Calculated properties

Si–Si bond cleavage in the silicon cluster model Si(SiH3)F2-SiH3 by HF and acetic acid in aqueous solution, 3 extra explicit H2O, [preassociated etchant] = 1 M, associative mechanism | B3LYP-D4/C-PCM (remark: this method missed its lab check; rough, as its top isn't a saddle; B3LYP-D4 and ωB97M-V disagree, so the saddle may be misplaced) | Gibbs energy rise at 25 °C (between the two points that set ωB97M-V's barrier): 105.9 kJ/mol
AsH3 on H-terminated Si0.5Ge0.5(100)-(2×1), with one H per dimer atom, molecular adsorption, coverage 0.82 nm⁻² | ωB97M-V//r²SCAN+rVV10 (remark: not checked against measurements; one random arrangement of the alloy) | adsorption energy (negative if bound): -0.26 eV
bcc Mo(110)/O/bcc Mo(110) junction with 44.5 O atoms per nm², written bottom/top, parallel close-packed rows | r²SCAN + Landauer transport (remark: this method missed its lab check on sharp joins of pure metals; an idealized interface; a lower structure may exist) | specific resistance of one spin channel alone (spin up): 15.8 fΩ m² | specific resistance of one spin channel alone (spin down): 49.0 fΩ m²
gaseous CoF(CO)⁺, quartet, cation of: carbonylfluorocobalt | ωB97X-D3(BJ) | Hirshfeld charge on the Co atom: 0.87 e | Hirshfeld charge on the F atom: -0.22 e | Hirshfeld charge on the carbonyl ligand: 0.35 e | Hirshfeld spin population on the Co atom: 2.77 | Hirshfeld spin population on the F atom: 0.20 | Hirshfeld spin population on the carbonyl ligand: 0.03
amorphous SiO2 with 4.1×10¹⁴ OH/cm², tetrakis(dimethylamido)titanium adsorbed on a full inhibitor layer of bis(dimethylamino)dimethylsilane (bound by SiMe2(NMe2)2 + H* → SiC4H12N* + C2H7N; 2.1 per nm²), less one molecule per cell,, A = 1.45 nm² per cell | transition-state theory on rev-vdW-DF2//r²SCAN+rVV10 (remark: not checked against measurements; one patch of a glass that a learned potential made; the reference layer relaxed to a lower form; the slab has a lower form; with estimated vibrations) | log10 of the rate constant of molecular desorption in s⁻¹ (150 °C): 12.4
clean (100)-oriented TiN surface, reaction [CH3O]* + Ru(EtCp)2 → EtCp* + [CH3O]Ru(EtCp)* (Ru(EtCp)2 = bis(ethylcyclopentadienyl)ruthenium) at a full inhibitor layer of trimethoxy(phenyl)silane (bound by SiPh(OMe)3 → SiC8H11O2* + CH3O*; 1.1 per nm²), less one molecule per cell,, A = 1.78 nm² per cell | rev-vdW-DF2//r²SCAN+rVV10 (remark: not checked against measurements; the separated products may be too high) | reaction energy (from the separated reactants to the separated products): 2.34 eV
oxygen vacancy in low-density amorphous InGaZnO4 (5.53 g/cm³), 168-atom supercell, sample 4 | DD-PBE0 + transition-state theory with r²SCAN prefactors (remark: a learned potential made the glass; not checked against measurements; the highest saddle's energy is only estimated; corrected for the glass's own relaxation) | log10 of the defect's diffusivity in cm²/s (charge +2, at 100 °C): -17.9 | log10 of the defect's diffusivity in cm²/s (charge +2, at 200 °C): -14.4 | log10 of the defect's diffusivity in cm²/s (charge +2, at 300 °C): -12.2 | log10 of the defect's diffusivity in cm²/s (charge +2, at 400 °C): -10.5
CH3NH* → CH2NH* + H* step on the Si-terminated PtSi(011) slab (axes b < a < c) | r²SCAN+rVV10//rev-vdW-DF2 (remark: the same calculation in rev-vdW-DF2 missed its lab check) | activation barrier from the adsorbed reactant: 0.86 eV
amorphous In-Ga-Zn oxide (In:Ga:Zn = 2:1:1), O atom (bonded to 2 In and 1 Ga; 2.46 Å from the defect) at interstitial H (charge -1; as a hydroxyl; nearest metals Zn at 2.4 Å, Zn at 2.5 Å, In at 2.6 Å, In at 2.8 Å and In at 3.0 Å) | r²SCAN (remark: not checked against measurements; a learned potential made the glass; metals trap two of the electrons, and in HSE06 such forms are almost never as stable as charge +1; without the cell's charged background, about 0.2 eV higher per unit of positive charge; with the core hole its sign may differ) | initial-state O 1s binding-energy shift (relative to its element's mean in the defect-free film): -0.44 eV | initial-state O 1s binding-energy shift (relative to the same atom without the defect): -0.18 eV
a free-standing (011) film of 8 cation layers cut from polar orthorhombic (Pca21) Hf0.5Zr0.5O2, polar axis c, Hf and Zr in alternate planes, with 1 × (F⁻ added on the positive face and O replaced by F on the negative face) per 37 Å² cell | r²SCAN+rVV10 (remark: not checked against measurements) | mean cation Bader charge in cation layer 7 (counted from the polarization's positive face): 2.69 e | mean cation Bader charge in cation layer 8 (counted from the polarization's positive face): 2.62 e
dissociative ionization of gas-phase BiI2 by electron impact to give BiI⁺ + I + 2e⁻ | ωB97M-V//ωB97X-D3(BJ) (remark: not checked against measurements) | thermochemical threshold energy at 0 K: 9.46 eV
Hf_Se in free-standing monolayer 1T-HfSe2 | dielectric-dependent range-separated hybrid r²SCAN (remark: the same atoms are lower as another defect; such values missed their lab check) | transition level above valence band (+1/0): 1.34 eV | transition level below conduction band (+1/0): 0.72 eV | transition level relative to the vacuum level (+1/0): -5.15 eV | transition level above valence band (0/-1): 1.74 eV | transition level below conduction band (0/-1): 0.32 eV | transition level relative to the vacuum level (0/-1): -4.76 eV
yttrium-doped Hf0.5Zr0.5O2 in the polar Pca2_1 phase, Y on 12.5% of cation sites with compensating V_O on 3.12% of O sites, (111)-oriented film, ε = +2% (biaxial), one Hf14Zr14Y4O62 special quasirandom structure, monodomain, x1 along the long cell axis, x3 along P referenced to fluorite | r²SCAN+rVV10 (remark: not checked against measurements; the polar phase is strongly distorted) | elastic constant C44: 68 GPa | elastic constant C55: 51 GPa | elastic constant C66: 76 GPa
gaseous SnH2(OMe2)⁻, doublet, in loosely held pieces, anion of: (dimethyl ether)dihydridotin | ωB97X-D3(BJ) | zero-point energy: 2.464 eV
the gas-phase reaction ZrCp(OtBu)3 → ZrCp(OtBu)2 + OtBu | a collision-limit estimate on r²SCAN-D4//PBE0-D3(BJ) (remark: not checked against measurements) | log10 of an upper bound on the high-pressure rate constant in s⁻¹ (200 °C): -27.5 | log10 of an upper bound on the high-pressure rate constant in s⁻¹ (300 °C): -19.1 | log10 of an upper bound on the high-pressure rate constant in s⁻¹ (400 °C): -13.3
bare Ta(110), ordered monolayer of the phosphonic acid C10H6F17O3P (R-PO(OH)2 → RPO3H* + ½ H2, R = 1H,1H,2H,2H-perfluorodecyl) | r²SCAN+rVV10 on rev-vdW-DF2 geometries (remark: this kind of calculation missed its lab check) | packing density with the lowest energy per molecule (out of 2.61, 3.26 and 3.72): 2.61 molecules/nm²
gaseous W(CO)2(PH3)⁻, anion of: dicarbonyl(phosphine)tungsten | ωB97M-V//ωB97X-D3(BJ) | ground-state spin multiplicity: 2
planar-constrained hexagonal h-Al0.75Sc0.25N with 4.17% of the cations replaced by Gd, unstressed, disorder represented by a single Al34Sc12Gd2N48 quasirandom cell | LDA (remark: the same calculation in HSE06 missed its lab check; 4f levels left out) | theoretical band gap (counting any defect levels): 1.59 eV
clean Cu(111), Si atom (in ISi; bonded to I, and to 3 Cu of the surface) of reacted SiI4 (split into ISi (on Cu) and 3 × I (on Cu)), adsorption density 1.14 nm⁻² | r²SCAN+rVV10 (remark: other products may be lower) | bond length Si-I: 2.44 Å | bond length Si-Cu (to the surface): 2.24 Å | height above the adsorbate-free surface's top heavy atom: 1.6 Å
gaseous MnMe(CO)3, name: tricarbonyl(methyl)manganese | ωB97X-D3(BJ) (remark: a ground state's spin is unsure) | shortest Mn-C distance (center to ligand): 1.790 Å | longest Mn-C distance (center to ligand): 1.963 Å | smallest C-Mn-C angle: 90 degrees | largest C-Mn-C angle: 160 degrees
normal In-O bond near the amorphous SiO2/amorphous InGaZnO4 interface (model 2), 0.2 Å into the amorphous SiO2 from interface 2, total charge 0, reaction: In-O + H2O → In-OH + H-O | r²SCAN+rVV10 (remark: one path at one site in one model; the bonds that change differ from those named; the reactants have a lower arrangement; not checked against measurements) | forward barrier: 0.72 eV | reaction energy (final less initial state): 0.16 eV
α-gallium nitride, Cu atom occupying a Ga lattice site (Cu_Ga), charge -1, spin 1/2, about Cs symmetry, nucleus: Ga with 4 N at 1.92 to 1.96 Å, 3.17 Å from the atom with the most spin, mean of 3 alike | HSE | quadrupole coupling eQVzz/h of ⁶⁹Ga: -10.8 MHz | field-gradient asymmetry η: 0.18 | net spin on the atom (in its Voronoi cell): 0.004 electrons | net s spin on the atom (in its PAW sphere): 0.001 electrons | net p spin on the atom (in its PAW sphere): 0.002 electrons | net d spin on the atom (in its PAW sphere): 0.001 electrons
Al–Cd pair (neutral atoms, isolated), lowest-lying state found, taken as positive with the positive pole at Cd | scalar-relativistic r²SCAN | dipole moment (0.2 Å apart): -0.63 D | dipole moment (0.25 Å apart): -1.60 D | dipole moment (0.3 Å apart): -0.26 D | dipole moment (0.35 Å apart): -0.16 D | dipole moment (0.4 Å apart): 0.09 D | dipole moment (0.45 Å apart): 0.42 D
1T-SnS2 monolayer, free-standing, with one top-side S point vacancy and one Na atom | rev-vdW-DF2 on r²SCAN+rVV10 geometries (remark: the same calculation in r2SCAN+rVV10 missed its lab check) | binding energy (at its deepest site, against the free atom, positive if bound): 2.58 eV | energy relative to the free atom (at the transition state for passing through): -0.77 eV | energy relative to an adatom on the pristine sheet (at its deepest site): -0.29 eV | energy relative to an adatom on the pristine sheet (at the transition state for passing through): 1.52 eV